Simulation summary

alpha-cristobalite SiO₂ (101) surface carrying 4.9 × 10¹⁴ single silanols/cm², band of the C-H stretch of CH3 bonded to N (2 modes per cell) at the reacting site after the step O-HfCl3* + Me2NNH2 → O-HfCl2(NHNMe2)* + HCl (earlier: HfCl4 binds at O-H and loses Cl as HCl), 1.6 nm² cell
functional: r²SCAN+rVV10
remark: the product may have lower forms
avg. bond length (stretching bonds): 1.092 Å
axial component of the bond's Cartesian interatomic force constant: 30.3 eV/Å²

OH-covered monoclinic HfO₂(1̄11) (2.3 terminal OH nm⁻², 2.3 bridging OH nm⁻²), band of the O-H stretch of hydrogen-bonded OH bonded to two Hf (the lower in wavenumber of 2 such; one mode per cell) at the reacting site after the step O-H* + Si2Cl6 → O-Si(SiCl3)Cl2* + HCl (SiCl3 = trichlorosilyl), 1.3 nm² cell
functional: rev-vdW-DF2
remark: the product may have lower forms
avg. bond length (stretching bonds): 1.005 Å

clean Si(001)-(2×1) surface, band of the Ge-C stretch of CH3 bonded to Ge (mixed with the twist of GeH2 bonded to C and Si; 2 modes per cell) at the reacting site after the step GeH3CH3(g) → GeH2CH3* + H* (at the two atoms of one dimer (bare Si and bare Si)), 2.4 nm² cell
functional: rev-vdW-DF2
remark: the product may have lower forms
avg. bond length (stretching bonds): 1.967 Å